Simulation summary

1. NMe3 adsorbed on Ru(0001), with a quarter layer of O in hcp hollows (2×2), not dissociated, surface concentration 0.99E14 cm-2: rev-vdW-DF2 shortest bond from adsorbate N to surface Ru 2.43 Å